Simulation summary

## Si, substitutional iron (Fe<sub>Si</sub>), using elemental reference phases for the atomic chemical potentials
HSE06 hybrid DFT results
remark: a hybrid suits this metal reservoir poorly; not checked against measurements
formation energy at the VBM for charge state +1: 2.42 eV

## surface reaction SiH(CH<sub>3</sub>)<sub>2</sub>_ads → Si(CH<sub>3</sub>)<sub>2</sub>_ads + H_ads on single-crystal Pt(111)
rev-vdW-DF2 results
remark: not checked against measurements
reaction energy for separately adsorbed reactants and products: -1.12 eV

## clean (010) face of orthorhombic NiSi (Pnma, shortest axis b), surface Si atom (bonded to 4 Ni and Si, and to O of the adsorbate; 0.1 Å above the adsorbate-free surface's top heavy atom) beside intact adsorbed HCHO, at a coverage of 0.89/nm²
RPBE ΔSCF on r2SCAN+rVV10 geometries results
remark: its lab check passed, but had no case like this; the thin slab distorts; the surface is metastable, as it has a lower form
binding energy of the Si 2p3/2 photoemission line (zero at the Fermi level, calibrated using one measured line): 99.81 eV
Si 2p3/2 core-level shift with respect to the substrate line: 0.14 eV

## a-InGaZnO<sub>4</sub> functionalized with OH at 6.9 groups/nm², C atom (bonded to 3 H and C; one of 2 alike) of intact adsorbed iPrOH, at a coverage of 0.86/nm²
r2SCAN ΔSCF on r2SCAN+rVV10 geometries results
remark: not checked against measurements; one small patch, and a learned potential made the glass; the surface is metastable, as it has a lower form
C 1s CLS referenced to C bonded to 3 H and C in the free iPrOH molecule, mean of 2 such atoms: -0.49 eV
initial-state part of the C 1s shift (relative to C bonded to 3 H and C in gaseous iPrOH, a mean over 2 such atoms): 0.64 eV
final-state (screening) part of the C 1s shift (relative to C bonded to 3 H and C in gaseous iPrOH, a mean over 2 such atoms): -1.13 eV

## zinc blende SiC, beryllium incorporated on the carbon sublattice (Be<sub>C</sub>), neutral charge state, spin magnetic moment 2 μ<sub>B</sub>
r2SCAN + T-matrix results
remark: not checked against measurements; leaves out scattering by the defect's spin or reorientation
lowest phonon scattering resonance frequency (sharp or broad) from phase-shift analysis: 4.9 THz

## the aqueous cleavage of the Al-O bond of AlF2(H2O)-OAl(OH)2(H2O) (a cluster model of Al2O3) by F⁻, 3 further explicit waters, etchant at 1 mol/L, a path on which the metal first binds the new group
ωB97M-V/SMD//B3LYP-D4 results
remark: this method missed its lab check; includes the metal's uptake of water; the metal may hold too few waters; forms with a further bridge, which can be much lower, were left out
Gibbs energy change ΔG for forming the prereaction complex from the separated reactants at 25 °C: -25.3 kJ mol⁻¹
relative Gibbs energy of the post-reaction complex (25 °C, separated reactants as zero): -41.3 kJ mol⁻¹

## hydroxylated α-quartz SiO<sub>2</sub>(10-10) with 7.6 vicinal silanols nm⁻², etch step (*O)3SiF + HF(g) + NH3(g) → (*O)2SiF2 + *OH + NH3(g) (HF breaking the Si-O back bond, with NH3 as the proton's relay), cell area 1.31 nm²
HSE06-D3(BJ)//r2SCAN+rVV10 with a CCSD(T) cluster correction results
remark: r2SCAN+rVV10 missed its lab check on barriers; a higher saddle may lie on the way; the reference surface relaxed to a lower form
transition-state energy minus the sum of the isolated reactant energies: 0.08 eV
reverse barrier from the adsorbed products: 0.15 eV

## cassiterite (SnO<sub>2</sub>), gallium-niobium pair (Ga<sub>Sn</sub>–Nb<sub>Sn</sub>), charge +1, spin 1/2, about Cs symmetry, nucleus: Sn with 6 O at 2.05 to 2.09 Å, 4.85 Å from the atom with the most spin, mean of 2 alike
HSE06 hybrid DFT results
remark: the isotropic part lacks core polarization
a<sub>iso</sub>(¹¹⁹Sn): 12.6 MHz
axial component b of the tin-119 hyperfine tensor (A∥ = A<sub>iso</sub> + 2b): -0.64 MHz

## an O vacancy near the interface of Al2O3 on In-terminated InP(001), 1.1 Å into the amorphous Al2O3 from interface 1, the upper cation-terminated (001) face of InP against Al2O3, total charge +1, reaction: H in the O vacancy → the vacancy + H on a nearby anion
HISS results
remark: one path at one site in one model; not checked against measurements
barrier for the forward reaction: 0.92 eV

## NH<sub>2</sub>NH coadsorbed with acac on Mo(110) (acac preadsorbed at 2.3 nm⁻²), 1.75 nm² cell, acac: acetylacetonate
optB88-vdW//rev-vdW-DF2 results
remark: the same calculation in rev-vdW-DF2 missed its lab check on clean surfaces; the layer has a lower arrangement that the search missed
energy of formation from NH<sub>3</sub>(g) and H<sub>2</sub>(g): 0.10 eV

## Zr–O bond cleavage by H<sub>3</sub>PO<sub>4</sub> in the zirconium silicate cluster model Zr(OSiH<sub>3</sub>)<sub>2</sub>(OH)-OSiH<sub>3</sub> in aqueous solution, microsolvated by 3 extra waters, 1 mol/L etchant, metal binds the entering ligand first
PBE0-D3(BJ)/SMD//B3LYP-D4 results
remark: this method missed its lab check; the metal has fewer neighbors than in many solids, so may react far more easily than its film; the metal may hold too few waters; ωB97M-V's barriers on metals are below measured ones; forms with a further bridge, which can be much lower, were left out
ΔG‡ at 25 °C (maximum rise in G from the reactants or any prior minimum): 59.3 kJ mol⁻¹
common logarithm of the transition-state theory (TST) rate per bond per second in 1 molar etchant at 25 °C: 2.4

## Cu [Fm-3m], Ir_Cu + O_i defect complex, 108-site supercell, pair separation 2.08 Å, 4 common host neighbors, O coordinated by 5 Cu
PBEsol on rescaled r2SCAN geometries results
remark: not checked against measurements
binding energy E<sub>b</sub> (positive values indicate an attractive interaction): -0.460 eV

## Rh [Fm-3m], magnesium atoms randomly occupying rhodium lattice sites, 5.8 defects per 100 lattice sites
DFT (PBEsol) results
ρ: 12.0 g cm⁻³
ΔV/V<sub>0</sub> vs. the defect-free crystal with equal site count (uncertainty ≥ 0.5 percentage points): 0.9 %

## C on O's site with added H near the interface of amorphous HfO2 on amorphous InGaZn4O7, 0.2 Å into the amorphous HfO2 from interface 1
r2SCAN meta-GGA results
remark: one site in one model; includes a wider rearrangement of the stack; an unsure charge correction; its depth differs with its charge; the passivant doesn't stay bonded at the defect; not checked against measurements
E<sub>b</sub>(H) at constant q = +5 (vs. free H atom, E<sub>b</sub> > 0 means bound): 3.55 eV
dissociation energy for release of a free H atom, E<sub>F</sub> = E<sub>VBM</sub> of a-InGaZn<sub>4</sub>O<sub>7</sub>: 3.85 eV
energy required to remove the H atom to a free atom, with the Fermi level at midgap of amorphous InGaZn<sub>4</sub>O<sub>7</sub>: 3.19 eV
H binding energy with E<sub>F</sub> at the conduction band edge of a-InGaZn<sub>4</sub>O<sub>7</sub> (free-atom reference, positive = bound): 2.73 eV

## *RuF3 → *RuF2 + *F on the Al/Ru-terminated RuAl(110) facet
harmonic transition-state theory on r2SCAN+rVV10//rev-vdW-DF2 results
remark: the same calculation in rev-vdW-DF2 missed its lab check on barriers; the energy of spin polarization is rev-vdW-DF2's; the slab's lower magnetic state isn't used; further bonds break past the saddle
log10 of the rate constant of the forward reaction in s⁻¹ at 200 °C: 7.2
log10 of the rate constant of the forward reaction in s⁻¹ at 300 °C: 8.4
log10 of the rate constant of the forward reaction in s⁻¹ at 400 °C: 9.2
log10 of the reverse rate constant in s⁻¹ at 300 °C, per site at unit coverages: 6.7

## CdTe, boron incorporated on the cadmium sublattice (B<sub>Cd</sub>)
HSE06 hybrid DFT results
d<sub>NN</sub>(B–Te) at q = +1: 2.35 angstrom
displacement of B from the lattice site in charge state +1: 0.03 angstrom